Calculated properties

Q: What does r²SCAN give for orthorhombic Zn₃Rb₂S₄ [No. 72]?
A: The density ρ is 3.81 g/cm³, the energy relative to the most stable decomposition products is -25 meV atom⁻¹ and the atomization energy per atom is 3.13 eV per atom.

Q: What does GGA-PBEsol give for orthorhombic Fe₂Tm₃Ge₃ [No. 63]?
A: The density ρ is 9.75 g/cm³, the energy relative to the most stable decomposition products is 5 meV atom⁻¹ and the DOS at the Fermi level is 0.54 per eV per atom.

Task: estimate the PBEsol, with the gap widened to HSE06's result for cubic calcium zirconium hexafluoride.
Answer: electronic part of the relative permittivity after widening the bandgap to that of HSE06 1.8 and static dielectric constant with the band gap corrected to the HSE06 value 5.7

Task: estimate the r2SCAN+rVV10 result for the (011̄) facet of triclinic CsAs₂Te₄ [No. 2].
Answer: surface formation energy 0.24 J m⁻²

Q: What does HSE give for Cu2Ga2Te3Se [C2]?
A: The calculated lowest direct bandgap is 1.32 eV.

Task: estimate the r²SCAN result for monoclinic IrAs₃O₉ [No. 15].
Answer: formation enthalpy -1.05 eV per atom

Q: What does Boltzmann equation in r2SCAN, with Mg's mass set to 87.6 give for Mg6TiO8 [Fm-3m] (temperature: 300, mass of: Mg, mass: 87.6)?
A: The wave-like tunneling fraction of the lattice thermal conductivity at 300 K from the Boltzmann transport equation in r2SCAN with the mass of one element altered is 5.22 %, the r2SCAN BTE 4ph share of heat-carrying phonon scattering at T = 300 K with mass substitution on one element is 6.0 %, the mean free path above which phonons carry half of the heat at 300 K (Boltzmann transport equation, r²SCAN, altered mass for one element) is 60.9 nm, the κL along a at 300 K (BTE, r2SCAN, one element's mass modified) is 8.62 W m⁻¹ K⁻¹, the b-axis lattice thermal conductivity at 300 K (BTE, r2SCAN) with the atomic mass of one element changed is 8.62 W m⁻¹ K⁻¹ and the c-axis lattice thermal conductivity at 300 K from the Boltzmann transport equation in r2SCAN with the atomic mass of one element altered is 8.62 W m⁻¹ K⁻¹.

Task: estimate the isotropic Eliashberg theory in r2SCAN result for hexagonal InZr₃C₂ [No. 194].
Answer: r2SCAN superconducting transition temperature from isotropic Eliashberg theory including any spin-orbit correction 0.0 K